DFT results

* alpha-quartz silica (No. 154), C_O defect, charge +1, spin 1/2, about C1 symmetry, nucleus: O with 2 Si at 1.60 to 1.61 Å, 2.63 Å from the atom with the most spin: HSE06 (remark: this charge is never the stable one) principal ¹⁷O hyperfine value (smallest in size) -22.3 MHz, principal ¹⁷O hyperfine value (middle in size) -22.6 MHz, principal ¹⁷O hyperfine value (largest in size) -30.7 MHz, core-polarization part of the isotropic ¹⁷O hyperfine coupling 1.54 MHz
* non-crystalline HfO2 with 6.7 surface OH groups per square nanometer, reaction Hf(NMe2)4 → HfC8H24N4(H)* (in which the surface's O-H bond parts, with what it took from the surface in brackets; Hf(NMe2)4 = tetrakis(dimethylamido)hafnium) at a full inhibitor layer of 3-hexyne (bound by hexyne + H* → C6H11*; 2.5 per nm²), less one molecule per cell,, 1.19 nm² periodic slab model: HSE06-D3(BJ)//r2SCAN+rVV10 (remark: not checked against measurements; an unconfirmed saddle; one patch of a glass that a learned potential made) transition-state energy (relative to the separated reactants) -1.08 eV, activation barrier (from the adsorbed state) 0.09 eV, shift of the transition-state energy by the inhibitor (inhibited less uninhibited surface, each at its best site) 1.40 eV